Computed values

| compound | method | remark | result |
|---|---|---|---|
| beta-Sn twin boundary with twin plane (213) | DFT-PBEsol | the same calculation in r2SCAN missed its lab check; a lower structure may exist; may depend on the cell's size; sensitive to the k-points | EGB 0.272 J/m^2 |
| the Σ5 (210)[001] symmetric tilt grain boundary in fcc Cu | DFT-PBEsol | the same calculation in r2SCAN missed its lab check | EGB 1.052 J/m^2 |
| the asymmetric 88° grain boundary (-3 -4 1)/(1 2 -1) in FeB-type TiSi | RPBE | not checked against measurements | EGB 1.19 J/m^2 |
| Σ3 (111)[1-10] symmetric tilt grain boundary in L12 Al3Sc | RPBE | not checked against measurements; sensitive to the k-points | EGB 0.059 J/m^2 |
| Σ3 (111)[1-10] symmetric tilt grain boundary in CsCl-type RuAl | DFT-r2SCAN | not checked against measurements | EGB 1.557 J/m^2; excess volume per area, ΔV/A 0.43 Å |
| Σ27 (115)[1-10] symmetric tilt grain boundary in rock-salt TaC | DFT-PBEsol | not checked against measurements | EGB 2.135 J/m^2 |
| Σ83 (735)[11-2] symmetric tilt grain boundary in CsCl-type RhAl | RPBE | not checked against measurements | EGB 1.346 J/m^2 |
| the asymmetric 50.1° grain boundary (2 -3 0)/(-2 8 -7) (Σ39) in CsCl-type NiAl | RPBE | not checked against measurements | EGB 1.1 J/m^2 |
| Σ21 (541)[-111] symmetric tilt grain boundary in bcc Nb | RPBE | the same calculation in r2SCAN missed its lab check; may depend on the cell's size | EGB 0.894 J/m^2 |
| bcc-Ta ATGB Σ3 (110)/(114) (tilt axis [1-10]) | DFT-r2SCAN | this method missed its lab check; may depend on the cell's size | EGB 1.08 J/m^2; excess volume per area, ΔV/A 0.15 Å |
| diamond-structure Si asymmetric tilt GB (Σ = 3, GB planes (441) and (225), tilt axis [1-10]) | DFT-r2SCAN | not checked against measurements | EGB 0.460 J/m^2; GB excess volume per unit area 0.05 Å |
| (42-63) twin boundary of hexagonal close-packed Ru | RPBE | the same calculation in r2SCAN missed its lab check | EGB 1.913 J/m^2 |
| Σ3 (112)[1-10] symmetric tilt grain boundary in CsCl-type IrAl | DFT-PBEsol | not checked against measurements | EGB 0.548 J/m^2 |
| Σ9 (771)/(-5-57) asymmetric tilt CSL boundary about the [1-10] axis in fcc Rh | RPBE | the same calculation in r2SCAN missed its lab check | EGB 1.163 J/m^2 |
| the asymmetric 43.1° grain boundary (3 -15 5)/(13 -9 3) (Σ37) in fluorite CoSi2 | DFT-r2SCAN | not checked against measurements | EGB 1.24 J/m^2 |
| twin boundary on the (20-21) plane of WC-type TaN | DFT-r2SCAN | not checked against measurements; a lower structure may exist | EGB 2.651 J/m^2; excess volume per area, ΔV/A 0.70 Å |
| asymmetric 33.6° grain boundary (-2 -13 5)/(-3 -3 2) (Σ33) in fcc Al | RPBE | not checked against measurements; sensitive to the k-points | EGB 0.55 J/m^2 |
| (110)/(114)[1-10] asymmetric tilt CSL boundary (Σ = 3) in B1-phase MgO | DFT-PBEsol | not checked against measurements | EGB 1.953 J/m^2 |
| (22-43) twin boundary in MoP with the WC structure | DFT-PBEsol | not checked against measurements | EGB 1.928 J/m^2 |
| Σ43 (761)[-111] symmetric tilt grain boundary in bcc Mo | DFT-r2SCAN | this method missed its lab check | EGB 1.662 J/m^2; excess volume per area, ΔV/A 0.15 Å |
| asymmetric (-1 0 2)/(0 2 -1) interface between MnP-type NiSi grains misoriented by 113° | DFT-r2SCAN | not checked against measurements | EGB 1.21 J/m^2 |
| (10-13)[1-210] symmetric tilt grain boundary in hcp Zr | DFT-PBEsol | the same calculation in r2SCAN missed its lab check | EGB 0.251 J/m^2 |
| the asymmetric 19.1° tilt grain boundary about [111], (-1 5 -4)/(-1 2 -1) in fcc Ir | RPBE | not checked against measurements | EGB 1.81 J/m^2 |
| the asymmetric 73° grain boundary (1 0 -1)/(2 -1 -9) in D023 Al3Zr | DFT-PBEsol | not checked against measurements | EGB 1.19 J/m^2 |